{"compound": "AlCl3 on low-cristobalite SiO2(101) with OSiMe3 and OH densities of 2.4 and 2.4 per nm², respectively", "system": "intact molecule, surface coverage 0.61 nm^-2", "method": "ωB97M-V//r2SCAN+rVV10", "remark": "not checked against measurements; distant slab atoms move, so it may depend on the cell's size; one of several forms of this termination", "E_ads (vs. ½ Al2Cl6) [eV]": -0.99}
{"compound": "BH3 on unpassivated NiAl(110)", "system": "intact molecule, surface coverage 1.08 nm^-2", "method": "vdW-DF2", "remark": "the same calculation in r2SCAN+rVV10 missed its lab check", "E_ads (vs. ½ B2H6) [eV]": -0.04}
{"compound": "bare InN(11-20)", "system": "reaction GaCl(g) → GaCl* (adsorption of a growth species), in-plane supercell area 1.40 nm²", "method": "ωB97M-V//r2SCAN+rVV10", "remark": "not checked against measurements", "energy of adsorption (negative when energetically favourable) [eV]": -2.31}
{"compound": "clean c(4×4)α-reconstructed GaAs(001) surface", "system": "reaction As2(g) → As2* (adsorption of a growth species), in-plane supercell area 1.28 nm²", "method": "RPBE//r2SCAN+rVV10", "remark": "not checked against measurements", "energy of adsorption (negative when energetically favourable) [eV]": -0.35}